First-principles data

Compound	System	Method	Remark	Result
Ru(0001) surface with a monolayer of hydrogen adsorbed at fcc hollow sites	N atom (in C6H18N3Sn; bonded to 2 C and Sn, and to Ru of the surface) of reacted Sn(NMe2)4 (split into C6H18N3Sn (on Ru) and C2H7N (with H from the slab, with no bond to the surface)), coverage 0.99 per nm²	PBEsol ΔSCF on r2SCAN+rVV10 geometries	its lab check passed, but had no case like this; other products may be lower	core-level N 1s binding energy (from the Fermi level, calibrated to one measured line) 397.79 eV
amorphous Si3N4 with 4.3 NH2 and 4.3 NH per nm²	N atom (bonded to 2 C and Mo; 1.8 Å above the adsorbate-free surface's top heavy atom) of intact adsorbed Mo(NMe2)4, coverage 0.86 per nm²	r2SCAN ΔSCF on r2SCAN+rVV10 geometries	its lab check passed, but had no case like this; one small patch, and a learned potential made the glass; the surface is metastable, as it has a lower form; partly dissociated, with a bond stretched by over 18%; a bond of the surface opens	core-level N 1s binding energy (from the vacuum level of the adsorbate-free surface, calibrated to one measured line) 402.60 eV; core-level N 1s binding-energy shift (relative to the substrate's own line) 1.58 eV; initial-state part of the N 1s shift (relative to the substrate's own line) 1.72 eV; final-state (screening) part of the N 1s shift (relative to the substrate's own line) -0.14 eV